At the r2SCAN+D3(BJ) level, triclinic AlSeCl7 [P1] (remark: doubtful) shows a hole mass (harmonic mean over directions) of 6.164 m_e.
According to rVV10, SbCl5 [P21/c] (at 1 GPa) has a hole mass (harmonic mean over directions) of 2.184 m_e.
At the PBEsol level, tetragonal KCuBi2O2Se2 [P-4m2] (on the lattice of AgCuBi2O2Se2) shows a hole mass (harmonic mean over directions) of 0.556 m_e.
At the BLYP level, orthorhombic PbSiOSe2 [P212121] shows a hole mass (harmonic mean over directions) of 0.995 m_e.
At the PBEsol level, orthorhombic Mg2Pb2ZnSe5 [Imm2] (remark: doubtful) shows a hole mass (harmonic mean over directions) of 0.532 m_e.
At the mBEEF level, BeO [P42/mnm] (+1% biaxial strain in the (100) plane) shows a hole mass (harmonic mean over directions) of 1.248 m_e, a median energy of the optical transitions of 15.35 eV, an energy relative to the unstrained cell of 1.802 meV/atom and a mean in-plane stress, positive in tension of 4.465 GPa.
At the rVV10 level, hexagonal Kr [P63/mmc] (at 1.5 GPa) shows a hole mass (harmonic mean over directions) of 1.387 m_e.
At the PBEsol level, hexagonal CuCN [P6mm] (+1.2% biaxial strain in the (11-20) plane) shows a hole mass (harmonic mean over directions) of 2.135 m_e, an energy relative to the unstrained cell of 3.887 meV/atom and a mean in-plane stress, positive in tension of 4.025 GPa.
At the PBEsol level, monoclinic H2CdF4 [C2/m] (at 7.5 GPa) shows a hole mass (harmonic mean over directions) of 2.666 m_e.
At the LDA level, monoclinic NaNCO [Cm] (remark: doubtful) shows a hole mass (harmonic mean over directions) of 2.476 m_e.
At the r2SCAN+rVV10 level, tetragonal BaCaMnO4 [I4mm] (+0.5% uniaxial strain along [001]) (remark: doubtful) shows a hole mass (harmonic mean over directions) of 1.379 m_e.
According to r2SCAN+D3(BJ), monoclinic CH7N7O4 [Pc] (+3.6% biaxial strain in the (001) plane, other dimensions held) (remark: doubtful) has a hole mass (harmonic mean over directions) of 5.859 m_e.
At the r²SCAN level, monoclinic TlCuTiS3 [P21/m] (remark: doubtful) shows a hole mass (harmonic mean over directions) of 1.019 m_e.
At the r²SCAN level, orthorhombic Mg6S5Se [C222] (remark: doubtful) shows a hole mass (harmonic mean over directions) of 0.726 m_e.
According to PBEsol, triclinic BaSrAg2O8 [P1] (on the lattice of BaSrCu2O8) (remark: doubtful) has a hole mass (harmonic mean over directions) of 3.053 m_e.
At the PBEsol level, tetragonal NaAlSe2 [I-42d] shows a hole mass (harmonic mean over directions) of 0.551 m_e, an elastic constant C11 of 66.60 GPa, an elastic constant C12 of 24.79 GPa, an elastic constant C13 of 26.42 GPa and an elastic constant C33 of 24.12 GPa.